F-terminated Si(100)-(2×1), one F per dimer atom, etch step (*Ge)2SiF2 → the surface without it + SiF2(g) (SiF2 leaving; once the site has reacted with 1 F2; Ge in place of two of the site's Si neighbours), in-plane supercell area: 1.18 nm2; rev-vdW-DF2//r2SCAN+rVV10 (remark: r2SCAN+rVV10 missed its lab check on barriers; a higher saddle may lie on the way; the saddle covers only part of the step); activation barrier: 2.04 eV; reverse activation barrier relative to the adsorbed products: 0.28 eV; overall barrier height with desorption, max(E_j − E_i) for state j after state i: 2.21 eV
dissociative ionization of gas-phase HfOI2 by electron impact to give HfOI⁺ + I + 2e⁻; ωB97M-V//ωB97X-D3(BJ) (remark: not checked against measurements); thermochemical threshold E_th(0 K): 11.04 eV
reaction Ru(dmpd)2(g) + 14 NH3(g) → Ru(s) + 14 HCN(g) + 25 H2(g), dmpd: 2,4-dimethylpentadienyl; rev-vdW-DF2 (remark: this method missed its lab check, putting depositions too far uphill); electronic energy change of the reaction, ΔE: 30.91 eV; reaction free energy at 200 °C with each gas at 1 bar: 9.79 eV; reaction free energy at 300 °C with each gas at 1 bar: 6.58 eV; reaction free energy at 400 °C with each gas at 1 bar: 3.31 eV
gaseous MnCpF, name: (cyclopentadienyl)fluoromanganese; ωB97M-V//ωB97X-D3(BJ) (remark: a ground state's spin is unsure; the ion may have a lower form); energy of the optimised anion relative to the vertically formed anion: 0.19 eV
amorphous InGaZnO4 generated with a cooling rate of 3 K/ps, Zn atom (bonded to 4 O; to 5 O without the defect; 2.32 Å from the defect) at an O vacancy (charge 0; the missing O was bonded to 1 In, 1 Ga and 2 Zn; nearest metals Zn at 1.7 Å, Ga at 1.8 Å, Zn at 2.3 Å, In at 2.4 Å and Zn at 2.9 Å); r²SCAN (remark: such values missed their lab check; a learned potential made the glass); C_Q (e²qQ/h) of ⁶⁷Zn: 20.3 MHz; electric field gradient asymmetry parameter: 0.87
gas-phase dissociative ionization e⁻ + ZnEt(NH2) → ZnEt + NH2⁺ + 2 e⁻; B2GP-PLYP-D3(BJ)//ωB97X-D3(BJ) (remark: not checked against measurements); thermochemical threshold E_th(0 K): 14.61 eV
amorphous ternary oxide containing indium and gallium in a mole ratio of 1 to 2, Ga atom (bonded to 5 O; 3.97 Å from the defect) at an O vacancy holding one H (charge -1; as H on metal; the missing O was bonded to 4 Ga; nearest metals Ga at 1.7 Å, Ga at 2.0 Å, Ga at 2.2 Å, Ga at 2.2 Å and Ga at 3.3 Å); r²SCAN (remark: such values missed their lab check; a learned potential made the glass; it may ionize in a larger cell; metals trap two of the electrons, and in HSE06 such forms are almost never as stable as charge +1); ⁷¹Ga C_Q: -26.9 MHz; electric field gradient asymmetry parameter: 0.71
1,3-dimethylimidazol-2-ylidene adsorbed on TiN(111), with a full layer of O in the places of the next N, undissociated, 1.08 molecules/nm²; vdW-DF2 (remark: not checked against measurements; an idealized termination; a bond of the surface opens); adsorption energy (negative if bound): -2.23 eV
free-standing (112) slab of tetragonal (P42/nmc) HfO2 with 6 cation layers, clean slab with symmetry constraints, indexed to a 3.6 × 3.6 × 5.2 Å bulk cell; r2SCAN+rVV10 (remark: this method missed its lab check; keeps its phase only while its symmetry is held); (d_1,2 − d_bulk)/d_bulk for cation planes numbered from the surface (mean over both sides of the slab): -24.6 %; (d_2,3 − d_bulk)/d_bulk for cation planes numbered from the surface (mean over both sides of the slab): 16.1 %; (d_3,4 − d_bulk)/d_bulk for cation planes numbered from the surface (mean over both sides of the slab): -12.4 %
aluminum interstitial in amorphous W2C, geometry-optimized from the largest cavities, site average; r²SCAN (remark: not checked against measurements; a learned potential made the glass; the glass settled further at some sites); solution energy relative to bulk Al: 0.29 eV
ordered Hf0.5Zr0.5O2 (space group Cmmm, No. 65), W_Hf, using elemental reference phases for the atomic chemical potentials; HSE06 (remark: a hybrid suits this metal reservoir poorly; not checked against measurements); midgap formation energy: 4.73 eV; equilibrium charge state for a mid-gap Fermi level: 2 e; ΔE_f(q = +2) with the Fermi energy at the VBM: -0.58 eV; ΔE_f(q = +1) with the Fermi energy at the VBM: 2.45 eV; ΔE_f(q = 0) with the Fermi energy at the VBM: 6.09 eV; ΔE_f(q = -1) with the Fermi energy at the VBM: 10.22 eV
amorphous SiO2 with 4.1 OH/nm², band of the Mo-Cl stretch of Cl bonded to Mo (mixed with the skeletal bend at Si bonded to four O; skeletal bend at Mo bonded to four Cl and two O; 2 modes per cell) at the reacting site before the step O-H* + O-MoCl4* → (O)2MoCl3* + HCl (earlier: MoCl5 binds at O-H and loses Cl as HCl), slab model with a cell area of 1.5 nm²; r2SCAN+rVV10 (remark: such values missed their lab check in r2SCAN+rVV10; one small patch, and a learned potential made the glass; less sure, as it couples to atoms that were held); harmonic wavenumber of the lowest mode in the band: 414 cm⁻¹; highest harmonic frequency in the band: 426 cm⁻¹
Mg-doped rutile TiO2 with 1 Mg replacing Ti and 2 interstitial H per 8 formula units, most stable configuration found, cell and ions fully relaxed, Cm symmetry, ideal rutile axes (a ≤ b); r2SCAN+rVV10 (remark: not checked against measurements; undoped rutile TiO2 comes out much too soft; includes local shifts around the defects); polar displacement parallel to a averaged over titanium sites: 0.080 Å; average polar displacement of Ti along b: 0.041 Å; mean Ti polar displacement along the c axis: 0.000 Å; ionic polarization P_ion (nominal charges): 13.0 μC/cm2
vanadium aluminum carbide (V2AlC) (space group P63/mmc, No. 194), shear displacement of 1/3[2-1-10] across the (01-10) slip plane, interlayer distance across the slip plane: 0.83 Å; LDA on r2SCAN geometries (remark: not checked against measurements); unstable stacking energy, atoms relaxed laterally as well as along the fault normal: 2902 mJ/m²
the gas-phase dissociative electron attachment e⁻ + C3F6 → CF2CFCF2⁻ + F, parent molecule: hexafluoropropene; r2SCAN-D4//ωB97X-D3(BJ) (remark: not checked against measurements); thermochemical threshold E_th(0 K): 3.64 eV
Ni(iPr-amd)2 adsorbed on Ni/Si-terminated NiSi(111) precovered with 2.6 Si per nm², 1.54 nm² cell, iPr-amd: N,N'-diisopropylacetamidinate; optB88-vdW//rev-vdW-DF2 (remark: the same calculation in rev-vdW-DF2 missed its lab check on clean surfaces; the surface itself rearranges; the layer rearranges into a higher form than its reference, and a lower one may exist; it binds differently on the clean surface); weakening of adsorption relative to the clean surface (positive if weaker): 0.24 eV
clean Cu(111) surface, HfCl4 adsorbed on a full inhibitor layer of acetylacetone (enol) (bound by Hacac → C5H7O2* + ½ H2; 2.7 per nm²), less one molecule per cell,, 1.48 nm² periodic slab model; transition-state theory on r2SCAN+rVV10 (remark: not checked against measurements; its electronic state is in doubt; the inhibitors move aside, over an unknown barrier; with estimated vibrations); Arrhenius activation energy for molecular desorption (250 °C): 2.24 eV; log10 of the prefactor of molecular desorption in s⁻¹ at 250 °C: 16.8; log10(k_des/s⁻¹) for molecular desorption at 150 °C: -9.8; log10(k_des/s⁻¹) for molecular desorption at 250 °C: -4.7; log10(k_des/s⁻¹) for molecular desorption at 350 °C: -1.3
bare a-Al2O3, surface Al atom (bonded to 5 O; 2.4 Å below the adsorbate-free surface's top heavy atom) beside intact adsorbed HfCl4, surface concentration Γ = 0.90 nm⁻²; HSE06 ΔSCF on r2SCAN+rVV10 geometries (remark: its lab check passed, but had no case like this; one small patch, and a learned potential made the glass; at best metastable, as a reacted form is lower); Al 2p3/2 CLS relative to the substrate component: 0.32 eV
amorphous In-Ga oxide (In:Ga = 3:1), O atom (bonded to 2 In and 1 Ga; 3.73 Å from the defect) at interstitial H (charge -1; as a hydroxyl; nearest metals In at 2.6 Å, Ga at 2.8 Å, Ga at 2.8 Å, In at 2.9 Å and Ga at 3.0 Å); HSE06 on r2SCAN geometries (remark: such values missed their lab check; a learned potential made the glass; it may ionize in a larger cell; metals trap two of the electrons, and in HSE06 such forms are almost never as stable as charge +1); NQCC C_Q for ¹⁷O: 5.93 MHz
dissociative ionization of gas-phase GeCl3(NCO) by electron impact to give GeCl2(NCO)⁺ + Cl + 2e⁻; PBE0-D3(BJ)//ωB97X-D3(BJ) (remark: not checked against measurements); thermochemical threshold E_th(0 K): 12.16 eV
Nb-doped Janus 2H-MoSSe monolayer, Nb on the Mo sublattice, free-standing; r2SCAN+rVV10; thermodynamically stable charge state with the Fermi level at mid-gap: -1 e
amorphous SiN:H network in which H makes up 20% of the atoms (Si44N62H26 cell), reaction Si-N + H2O → Si-OH + H-N of one molecule with one Si-N bond, molecule adsorbed but not yet reacted at one 1.8 Å bond chosen as representative, with 4 N around the target Si and 3 Si around the leaving N, at 113° and 140° to the bond; r2SCAN+rVV10 (remark: the glass is a bond-switching model); net Bader charge of the silicon atom under attack: 3.08 e; net atomic charge of the leaving N from Bader analysis: -2.30 e; AIM charge on the oxygen atom from the reactant molecule: -1.30 e; net Bader charge on the transferring H: 0.63 e
wurtzite AlN with compensating vacancies on 2.08% of the cation sites and compensating vacancies on 2.08% of the N sites, stress-free, Al47N47 cell, single domain; r²SCAN; elastic tensor component C11: 371 GPa; elastic tensor component C12: 132 GPa; elastic tensor component C13: 100 GPa; elastic tensor component C33: 342 GPa; elastic tensor component C44: 113 GPa
antiparallel bilayer SnS2 sliding from AbC AcB to AbC BaC stacking, vertical pressure P_z = 8 GPa, site labels in bottom-up order, uppercase anions; LDA (remark: not checked against measurements); C11 component of the monolayer's 2D stiffness tensor: 77.5 N/m; C12 component of the monolayer's 2D stiffness tensor: 18.6 N/m
gas-phase dissociative electron attachment e⁻ + Se(vinyl) → Se⁻ + C2H3; B2GP-PLYP-D3(BJ)//ωB97X-D3(BJ) (remark: not checked against measurements); thermochemical threshold E_th(0 K): 1.23 eV
gaseous GeMe2; PBE0-D3(BJ) (remark: a structure keeps a stray imaginary mode); R(Ge-C), central atom-ligand: 1.991 Å; intrinsic atomic orbital (IAO) charge of the central Ge atom: 0.53 e; QTAIM charge on the central Ge: 0.86 e
the gas-phase ion-pair formation e⁻ + SiCl2(NH2) → SiCl2⁺ + NH2⁻ + e⁻; CCSD(T)//ωB97X-D3(BJ) (remark: not checked against measurements); thermochemical threshold E_th(0 K): 11.62 eV
anatase cell of 16 TiO2 units in which lutetium replaces 2 of the titanium atoms and 1 oxygen atom is missing, fully optimized lattice, most stable atomic arrangement found; HSE06 on r2SCAN+rVV10 geometries (remark: the same calculation in r2SCAN+rVV10 missed its lab check; the rutile cell can't hold a distortion that may lower it; these methods wrongly put other TiO2 phases below rutile); ΔE vs. rutile: -74.7 meV per formula unit
(311) twin boundary in TiSi2 with the C54 structure, a shortest, c longest; PBEsol (remark: not checked against measurements); GB energy: 1.311 J m⁻²
adsorbed C2H2 on the Si0.5Ge0.5(100)-2×1 surface with singly H-terminated dimers (one H per dimer atom), undissociated, 0.82 molecules/nm²; RPBE-D3//r2SCAN+rVV10 (remark: not checked against measurements; one random arrangement of the alloy; at best metastable, as a reacted form is lower in r2SCAN+rVV10); adsorption energy (negative if bound): -0.15 eV
CHNH2(ads) → NH2(ads) + CH(ads) on Mo(321); r2SCAN+rVV10//rev-vdW-DF2 (remark: not checked against measurements); reaction energy for separately adsorbed reactants and products: -1.84 eV
HfSiO4 (space group I41/amd), P on Si's site next to a vacancy of Hf, charge -1, C1 symmetry; RPBE at r2SCAN's lattice (remark: further local modes may be missing); mean separation of the defect's phosphorus atom from 4 neighbouring oxygen atoms: 1.553 Å; bond length r(O–O) in the defect center: 1.500 Å